Computed values

crystal, space group, method, volume [Å³/atom]
LiMgP, P4/nmm, r2SCANh, 18
(N2H4)(As4S4), C2, r2SCAN+D4, 19
Tl2GeTe3, C2/m, HSEsol, 34
La2Lu4O9, C2/m, PBE, 15